DFT results

Within PET-OMat-S (machine-learned potential), YSc2Al3N6 [P-3m1] is found to have an E_f of -1.43 eV/atom. tetragonal K2TeCl4 [I4/mmm, tetragonal] was studied in PBEsol (remark: without LO-TO splitting), where its highest phonon wavenumber at q = 0 (without LO–TO splitting) equals 259 cm^-1. Within PBEsol, hexagonal TiVAlN [P-6m2, hexagonal] (at the lattice parameters of TiTaAlN) is found to have a density of states within about 0.2 eV of the Fermi energy of 0.702 states/eV per atom. VNIBr3 [P-1] was studied in HSE06+D3(BJ), where its V/N equals 27.5 Å3/atom. orthorhombic HfScSi [Ima2, orthorhombic] was studied in r2SCAN (remark: without LO-TO splitting), where its highest phonon wavenumber at q = 0 (without LO–TO splitting) equals 321 cm^-1. Within MACE-MPA-0 (machine-learned potential), orthorhombic TaNb4Mo [Cmmm, orthorhombic] is found to have an arithmetic mean of the Voigt and Reuss shear moduli of 30.94 GPa, a Young's modulus E in the Hill approximation of 88.15 GPa, a maximum phonon frequency at Γ (simulation cell) of 241.5 cm^-1, a mixing energy relative to Nb5Mo and Ta5Mo in the Cmmm structure of 2.387 meV atom⁻¹, a polycrystalline Poisson's ratio ν (Hill average) of 0.424 and a longitudinal sound velocity vl (polycrystalline) of 4.834 km s⁻¹. monoclinic Zr3NbPd8 [C2/m, monoclinic] was studied in vdW-DF (remark: doubtful: it includes the strain energy of another functional's geometry), where its E_f equals -0.63 eV/atom. La2Se3 [P-3m1] was studied in r2SCAN+D3(BJ), where its V/N equals 29.8 Å3/atom. monoclinic ordered Sn0.125Si0.375Ge0.5 [Pm, monoclinic] was studied in PBEsol, where its V/N equals 23.0 Å3/atom. Within PBE0, rhombohedral PbHg3SeTe3 [R3m, rhombohedral] is found to have a theoretical energy band gap of 0.76 eV. Within PBEsol+U, VFeSb [F-43m] is found to have a V/N of 15.6 Å3/atom. MgLi2SnTe4 [I-4] was studied in v2-sregTM, where its theoretical direct band gap equals 1.695 eV.